tetragonal CaAg2S2 (I4_1/amd) / DFT (r2SCAN) / computed smallest direct gap: 2.217 eV
tetragonal ZrRhAuZn (I-4m2) / HSEsol (remark: doubtful: the average over energy may be far from the value at the Fermi level itself, and can even change the other way) / density of states within about 0.2 eV of the Fermi level: 0.199 states/eV per atom
CaPtN (P42/mmc), +4.5% biaxial strain in the (110) plane / DFT (PBEsol) / density of states within about 0.2 eV of the Fermi level: 0.284 states/eV per atom / energy relative to the unstrained cell: 21.79 meV/atom / mean in-plane stress, positive in tension: 4.422 GPa
monoclinic Ca5B3O9F (Cm) / DFT (r2SCAN) (remark: without LO-TO splitting) / top optical phonon: 1342 cm-1
MnP-type NiSi, +2.25% [010] uniaxial strain, lateral dimensions fixed / HISS / density of states within about 0.2 eV of the Fermi level: 0.165 states/eV per atom / energy relative to the unstrained cell: 5.259 meV/atom / uniaxial stress, positive in tension: 6.143 GPa
cubic Sr2ScNbO6 (Fm-3m), lattice fixed to that of Ba2ScNbO6 / RS-DDH / computed smallest direct gap: 4.744 eV
orthorhombic Y4SbS3 (Cmmm) / rSCAN / volume: 23.2 Å³/atom
hexagonal BaCuSn (P6_3/mmc) / MACE-MPA-0 (machine-learned potential) / energy of formation: -0.37 eV/atom
tetragonal HfTeH2 (I4mm) / PBEsol on HSE06 bands+SOC / electron mobility at 300 K (along c): 460.7 cm²/(V s)
tetragonal Cr4Mg (I4/m) / DFT (PBEsol) (remark: without LO-TO splitting) / top optical phonon: 388 cm-1
triclinic CsVOBrCl3 (P1), (100) in-plane biaxial strain of +2% / OFR2 / energy relative to the unstrained cell: 0.882 meV/atom / mean in-plane stress, positive in tension: 0.295 GPa
orthorhombic La2Ag3AuSi4 (C222) / PET-MAD-S 1.6 (machine-learned potential) / volume: 19.5 Å³/atom